First-principles data

Within HSE06-D3(BJ)//r²SCAN+rVV10, the reaction O-SiH2(NEt2)* → O-SiH2(NHEt)* + CH2=CH2 (alkene elimination; following O-H* + SiH2(NEt2)2 → O-SiH2(NEt2)* + HNEt2; the grafted Si is bonded to one O of the surface) on OH-terminated α-cristobalite SiO₂(101), 4.9 single SiOH/nm² (lateral cell area of 1.63 nm²) (remark: not checked against measurements) is found to have a reaction energy with products at infinite separation of 0.91 eV, a reaction energy ΔE before by-product desorption, products adsorbed of 0.91 eV and an energy of desorption of the gaseous product of 0.00 eV.
Within transition-state theory on HSE06-D3(BJ)//r²SCAN+rVV10, the reaction [C2H3O2]* + HfCp(NMe2)3 → NMe2* + [C2H3O2]Hf(C5H5)(NMe2)2 (HfCp(NMe2)3 = (cyclopentadienyl)tris(dimethylamido)hafnium) at a full inhibitor layer of acetic acid (bound by AcOH + NH2* → C2H3O2* + NH3; 4.3 per nm²), less one molecule per cell, on amorphous Si₃N₄, surface groups: 4.3 NH₂/nm² + 4.3 NH/nm² (lateral cell area 1.16 nm², under 10 Pa of gas) (remark: not checked against measurements; from a constrained structure, not a true saddle; its edge-sharing tetrahedra may be unusually reactive; one patch of a glass that a learned potential made; the separated products may be too high; the slab has a lower form; with estimated vibrations) is found to have a log10(net TOF / s⁻¹) at 150 °C, without competing reactions of -16.0, a log10(net TOF / s⁻¹) at 250 °C, without competing reactions of -13.9 and a log10(net TOF / s⁻¹) at 350 °C, without competing reactions of -12.5.
An In atom (bonded to 5 O; 2.48 Å from the defect) at an O vacancy holding one H (charge +1; as H on metal; the missing O was bonded to 1 In and 2 Ga; nearest metals Ga at 1.8 Å, Ga at 2.0 Å, In at 2.5 Å, In at 3.2 Å and Zn at 3.2 Å) in a-InGaZnO₄ model prepared by cooling at 270 K/ps was studied in r2SCAN (remark: not checked against measurements; a learned potential made the glass; includes a lasting rearrangement of the glass; without the cell's charged background, about 0.2 eV higher per unit of positive charge; with the core hole its sign may differ), where its In 1s XPS binding energy shift (initial-state approximation) referenced to the mean of all In sites in the defect-free film equals 0.51 eV and its ΔEB(In 1s, initial state) with respect to the same site in the defect-free cell equals 0.22 eV.
Within harmonic transition-state theory on rev-vdW-DF2, the elementary step C₂H₅* + O* → C₂H₄* + OH* on Ru(0001) (remark: this method missed its lab check on barriers) is found to have a log10 k_fwd (s⁻¹ per site, unit coverages) at 200 °C of 1.2, a log10 k_fwd (s⁻¹ per site, unit coverages) at 300 °C of 3.2, a log10 k_fwd (s⁻¹ per site, unit coverages) at 400 °C of 4.6 and a log10 of the reverse rate coefficient in s⁻¹ per surface site at 300 °C, for unit coverages of the reacting species of 5.4.
The etch step (*O)2(*SiH)SiH + HCl(g) → (*O)(*SiH)SiHCl + *OH (HCl breaking the Si-O back bond; O inserted in two of its back bonds) on H-Si(100) surface (2×1, 1 H on each dimer atom) (1.18 nm² slab model) was studied in HSE06-D3(BJ)//r²SCAN+rVV10 with a ωB97M-V cluster correction (remark: r2SCAN+rVV10 missed its lab check on barriers), where its activation barrier relative to the adsorbed reactants equals 0.69 eV, its barrier height relative to the separated reactants equals 0.41 eV, its reverse activation energy equals 0.50 eV and its effective activation energy Ea,eff (greatest rise from any state to any later state) equals 0.69 eV.
an isolated slab with 5 metal-atom layers built from bulk ferroelectric Pca21 HfO₂ in the (111) orientation (biaxially strained by +3%, positive and negative faces capped with OH⁻ and H⁺ respectively, 1 of each per 48 Å² cell, polar axis [001]) was studied in one-shot HSE06 on r²SCAN+rVV10 orbitals and geometries (remark: not checked against measurements; sensitive to the arrangement of H; the k-mesh can miss a band edge), where its electron affinity E_vac − EC (bulk EC, surface with positive bound polarization charge) equals 1.78 eV and its EA (bulk band edge, negative polar face) equals 0.90 eV.
Within harmonic transition-state theory on optB88-vdW//rev-vdW-DF2, *SiH₃Cl → *SiH₃ + *Cl on the Ni/Si-terminated NiSi(111) facet (remark: the same calculation in rev-vdW-DF2 missed its lab check on barriers; a lower path, on which other bonds change too, may exist) is found to have a log10 of the forward rate constant in s⁻¹ at 200 °C of 6.1, a log10 of the forward rate constant in s⁻¹ at 300 °C of 7.1, a log10 of the forward rate constant in s⁻¹ at 400 °C of 7.8, a log10 of the reverse rate coefficient in s⁻¹ per surface site at 300 °C, for unit coverages of the reacting species of -3.8 and a log10 of the reaction probability per incident gas molecule at 300 °C of -4.5.
Within r²SCAN+rVV10//rev-vdW-DF2, loss of one H atom from adsorbed AlHCl to the surface, forming AlCl* and H*, on Al-terminated Al₃Ti(110) (remark: this method puts whole depositions too far uphill) is found to have a reaction energy with each species adsorbed separately of 0.07 eV.
Within r²SCAN+rVV10, w-GaN:Sc with Sc at 41.7% of cation sites ((0001) film, in-plane biaxial strain -3%, a single quasi-random Ga₂₈Sc₂₀N₄₈ configuration) (remark: not checked against measurements) is found to have a piezoelectrically stiffened longitudinal sound velocity along the c axis of 7.62 km s⁻¹.
Mg_Ag in Ag (Fm-3m, No. 225) was studied in PBEsol (remark: this method missed its lab check), where its change in defect formation energy at -1.5% volumetric strain under hydrostatic deformation equals 13 meV, its change in defect formation energy at +1.5% volumetric strain under hydrostatic deformation equals -14 meV, its formation energy relative to the unstrained crystal at -2% biaxial strain in the (111) plane equals 9 meV, its formation energy relative to the unstrained crystal at +2% biaxial strain in the (111) plane equals -27 meV, its ΔE^f (σ ∥ [100], ε = -1%) equals 1 meV and its ΔE^f (σ ∥ [100], ε = +1%) equals -2 meV.
Within optB88-vdW//rev-vdW-DF2, the reaction Ni(tmeda)Cl2* + SiI3* → Ni(tmeda)Cl* + SiClI3* on Ni-terminated δ-Ni2Si(100) (axes b < a < c) (tmeda: tetramethylethylenediamine) (remark: the same calculation in rev-vdW-DF2 missed its lab check; close to its periodic image, so may depend on the cell's size; only an estimate, as no saddle converged; further bonds break past the saddle) is found to have an activation energy Ea (reference: reactants adsorbed separately) of 0.81 eV.
Within r²SCAN with spin–orbit coupling + Boltzmann transport with a constant relaxation time, K₂SrIn₇ intermetallic (Cmcm, No. 63) (crystal structure from r²SCAN, cell edges a, b, c in order of increasing length) (remark: the same calculation in r2SCAN missed its lab check on Hall coefficients for a constant mean free path) is found to have a weak-field ordinary Hall coefficient at 295 K with the magnetic field along the a axis of -5.79 ×10⁻¹⁰ m³/C, a normal Hall coefficient at 295 K (low field along b, negative for n-type conduction) of 17.4 ×10⁻¹⁰ m³/C, an ordinary weak-field Hall coefficient at 295 K with the field along the c axis (negative for electron-like carriers) of 13.2 ×10⁻¹⁰ m³/C and a directionally averaged low-field Hall coefficient R0 at T = 295 K of 8.27 ×10⁻¹⁰ m³/C.